N2 Na1 V1 (P4/nmm, No. 129) by DFT (r2SCAN) => formation energy per atom -0.91 eV per atom
Cu2 K1 Te2 (I4/mmm, No. 139) by DFT (r2SCAN) => formation energy per atom -0.50 eV per atom
LiAuSn (P63/mmc) by DFT (r2SCAN) => formation energy per atom -0.42 eV per atom
Pt4 Sb3 Sn6 Te3 (R3, No. 146) by DFT (r2SCAN) => formation energy per atom -0.39 eV per atom
Li1 O4 Sc1 Zr1 (P4322, No. 95) by DFT (r2SCAN) => formation energy per atom -3.43 eV per atom
O5 Ti2 Tl2 (C2/c, No. 15) by r²SCAN+U => formation energy per atom -2.39 eV per atom
Au1 Cs2 F6 Pb1 (Fm-3m, No. 225) by DFT (r2SCAN) => formation energy per atom -2.23 eV per atom
ilmenite sodium bismuthate (R-3, No. 148) by r²SCAN+rVV10 => formation energy per atom -1.33 eV per atom